First-principles data

BaMgZn2Al2 [No. 164], neutral Zn_i, 24-site supercell, all Δμ = 0 relative to the elemental phases by DFT-PBEsol => formation energy 0.6 eV